intermediate (IM) on the aqueous-phase pathway for Sc–O bond breaking by HF in the ScF2(H2O)-OSc(OH)2(H2O) cluster model of Sc2O3, 3 further explicit waters, etchant at 1 mol/L, a path on which the metal first binds the new group; at this point: with the bond whole and a new group other than water on the metal by B3LYP-D4/C-PCM → Sc-O distance (bond to the leaving group) 2.106 Å
the first transition state in the aqueous cleavage of the Sc-O bond of Sc(OH)2(H2O)-OSc(OH)2(H2O) (a cluster model of Sc2O3) by F⁻, 3 further explicit waters, etchant at 1 mol/L, a path on which the metal first binds the new group; at this point: Sc-F forms by B3LYP-D4/C-PCM → Sc-O distance (bond to the leaving group) 2.090 Å, magnitude of the imaginary frequency 85 cm-1, Sc-F distance (forming bond) 2.983 Å, angle between the forming bond and the bond to the leaving group 90 degrees